Calculations on ZrTiC (001) [C2/m, #12] (10.8 Å film) with DFT (r2SCAN) yield a density of states within about 0.2 eV of the Fermi level of 0.816 states/eV per atom. Calculations on Ga<sub>8</sub>Al<sub>3</sub> (100) [C2/m, #12] (4.3 Å film) with DFT (LDA) (remark: doubtful) yield a work function of 4.59 eV. With HSE12s, we obtain for Pb<sub>Tl</sub> (site 1 of 2) in NaTl<sub>2</sub>BiI<sub>6</sub> [R3, #146] (25% Pb) a computed widest gap near the Fermi level of 1.534 eV, a computed gap between filled and empty levels of 0.977 eV, a net spin moment of the cell of 1 μB and a largest spin moment on one atom of 0.359 μB. With DFT (PBEsol), we obtain for Fe<sub>2</sub>Ir (010) [Cmcm, #63] (13.2 Å film) (remark: not the ground state; doubtful) a magnetic moment of 0.44 μB per atom. Calculations on Ga<sub>2</sub>AlP<sub>3</sub> (010) [Cc, #9] (17.3 Å film) with hybrid DFT (HSE06) yield an ionization energy of 5.91 eV. Calculations on a (001) film of IrGeSe (about 14 Å thick (on the ordered crystal's own axes), with S for the outermost Se) with HISS (remark: doubtful: this k-mesh is coarse for a metal) yield a work function of 4.82 eV. Calculations on antiperovskite Sc3InN [Pm-3m] with SG4 yield a density of states within about 0.4 eV of the Fermi level of 0.460 states/eV per atom. With DFT (r2SCAN), we obtain for Zr<sub>5</sub>C<sub>3</sub>Sn<sub>2</sub> [C2/m, #12] a lattice constant a of 5.846 Å, a lattice constant b of 3.376 Å and a lattice constant c of 17.42 Å.